dielectric-dependent range-separated hybrid r²SCAN predicts that free-standing 2H-WS2 monolayer with an S interstitial inside the layer (remark: a charge is only barely stable) has a most stable charge with Fermi level in mid gap of 0.00 e, a highest stable charge of 2 e and a lowest stable charge of -2 e.
DFT-HSE06 predicts that Sn on Mo's site in free-standing monolayer 2H-MoS2 has a most stable charge with Fermi level in mid gap of 0.00 e, a highest stable charge of 1 e and a lowest stable charge of -2 e.